When the Mg$_{Si}$-Mg$_{Si}$ complex in 4H-silicon carbide (P6$_{3}$mc) (4H polytype, charge 0, spin 2, on the hexagonal site of Si and the quasi-cubic site of Si, about C1 symmetry, nucleus: C with 3 Si at 1.84 to 1.85 Å and 1 Mg at 2.11 Å, 3.25 Å from the atom with the most spin) is calculated with HSE (remark: a state with opposed spins is lower; the ground state is unsure), the isotropic ¹³C hyperfine coupling constant is 9.82 MHz, the anisotropic ¹³C HFC A$_{aniso}$ (A∥ = A$_{iso}$ + 2A_aniso) is 6.28 MHz, the spin density integrated over the atom's Voronoi cell is 0.279 electrons, the spin-up minus spin-down s occupation in the atom's PAW sphere is 0.011 electrons and the p-projected spin magnetization within the atom's PAW sphere is 0.155 electrons. When Ag$_{C}$ in carbon (Fd$\bar{3}$m) (charge -2, spin 1/2, about Cs symmetry, nucleus: C with 4 C at 1.52 to 1.55 Å, 2.32 Å from the atom with the most spin, mean of 2 alike) is calculated with r2SCAN on HSE06 geometries (remark: in a test radical the isotropic part was over 25% off the all-electron value), the isotropic ¹³C hyperfine coupling constant is 36.6 MHz and the anisotropic ¹³C HFC A$_{aniso}$ (A∥ = A$_{iso}$ + 2A_aniso) is 3.37 MHz.